Simulation summary

compound	space group	case	lab value	method	calculated band-gap energy [eV]
GaInP2	Cm, #8	0.5 GPa	Ga0.5In0.5P (alloy, F-43m) at ambient pressure: band gap 1.9 eV (298 K, direct, random alloy (disordered Ga/In))	GGA-PBEsol	1.1
WFeN2	P-6m2, #187	-	-	GGA-PBEsol	0.0
HT-clinoenstatite MgSiO3	-	+0.5% [100] uniaxial strain	unstrained MgSiO3 (enstatite, Pbca): band gap 8.8 eV (300 K, normal-incidence specular reflectance)	HSE06@PBE	6.3
Ti2SiGe	P-6m2, #187	(0001) plane strained biaxially by -2.4%, remaining dimensions unchanged	-	LDA	0.0